First-principles data

Task: estimate the r2SCAN meta-GGA result for BaSi₂S₅ in I4̄2d.
Answer: ρ_calc 2.90 g cm⁻³, E_compound − E_competing phases -28 meV/atom and cohesive energy of the solid 4.55 eV per atom

Q: What does r2SCAN meta-GGA give for ZnBeGe₂N₄ in I4̄?
A: The ρ_calc is 5.59 g cm⁻³, the E_compound − E_competing phases is 38 meV/atom and the cohesive energy of the solid is 4.54 eV per atom.

Q: What does r2SCANh give for NaBiS2 in C2/c?
A: The magnetization M is 0.00 μB per atom.

Q: What does r2SCAN+rVV10 give for Cs₅Sc₄O₈ in Cmmm?
A: The formation energy is -2.74 eV per atom.

Q: What does r2SCAN+rVV10 give for ScAl₇P₈ in P3m1?
A: The formation energy is -0.74 eV per atom.

Q: What does r2SCAN meta-GGA give for RbNaTiGeO₅ in Aem2?
A: The formation energy is -2.32 eV per atom.

Q: What does HSE06 hybrid DFT give for CsLa2CuTeSe3 in Cmcm?
A: The theoretical direct gap E_g^dir is 2.04 eV and the bandgap calculated with spin–orbit coupling (SOC) is 1.86 eV.

Q: What does r2SCAN meta-GGA give for LiSc₃Rh₈Ga₄ in Pm3̄m?
A: The shear modulus G is 85 GPa and the elastic modulus is 220 GPa.